Computed values

hybrid DFT (HSE06) run on 4H-silicon carbide (space group #186), point defect Rhᵢ, 4H polytype, charge +2, spin 1/2, about Cs symmetry, nucleus: Si with 4 C at 1.85 to 1.94 Å, 2.65 Å from the atom with the most spin (remark: the isotropic part lacks core polarization) finished: principal ²⁹Si hyperfine value (smallest in size) = -17.2 MHz, principal ²⁹Si hyperfine value (middle in size) = -17.5 MHz, principal ²⁹Si hyperfine value (largest in size) = -22.1 MHz
hybrid DFT (HSE06) run on zircon-type ZrSiO₄, point defect v_Si, charge 0, spin 1, about C1 symmetry, nucleus: Si with 4 O at 1.62 to 1.64 Å, 3.07 Å from the atom with the most spin (remark: a lower, rearranged state exists; the state is in doubt; the isotropic part lacks core polarization) finished: principal ²⁹Si hyperfine value (smallest in size) = -0.35 MHz, principal ²⁹Si hyperfine value (middle in size) = 0.85 MHz, principal ²⁹Si hyperfine value (largest in size) = 0.90 MHz
hybrid DFT (HSE06) run on zinc-blende SiGe (space group F-43m), Ag on Si's site, an ordered alloy, charge +1, spin 1, about Cs symmetry, nucleus: Si with 4 Ge at 2.40 Å, 5.97 Å from the atom with the most spin, mean of 4 alike (remark: the isotropic part lacks core polarization) finished: principal ²⁹Si hyperfine value (smallest in size) = -2.27 MHz, principal ²⁹Si hyperfine value (middle in size) = -2.40 MHz, principal ²⁹Si hyperfine value (largest in size) = -6.02 MHz
hybrid DFT (HSE06) run on sinoite (disilicon dinitride oxide), (C_N + N_O) complex, charge +1, spin 1/2, about C1 symmetry, nucleus: Si with 4 N at 1.69 to 1.87 Å, 1.87 Å from the atom with the most spin (remark: the isotropic part lacks core polarization) finished: principal ²⁹Si hyperfine value (smallest in size) = 13.4 MHz, principal ²⁹Si hyperfine value (middle in size) = 14.7 MHz, principal ²⁹Si hyperfine value (largest in size) = 16.0 MHz
hybrid DFT (HSE06) run on diamond cubic Si (space group Fd-3m), interstitial Ti, charge 0, spin 1, about C3v symmetry, nucleus: Si with 4 Si at 2.35 to 2.36 Å, 4.52 Å from the atom with the most spin, mean of 3 alike (remark: the ground state is unsure; the isotropic part lacks core polarization) finished: principal ²⁹Si hyperfine value (smallest in size) = 10.5 MHz, principal ²⁹Si hyperfine value (middle in size) = 10.8 MHz, principal ²⁹Si hyperfine value (largest in size) = 11.1 MHz